DFT results

We ran DFT (PBEsol) on InAl5P2BiAs3 (No. 1) and found that its alloy formation enthalpy from the Cm parent compounds InAl5P2Bi4 and InAl5P2As4 is 10.38 meV/atom.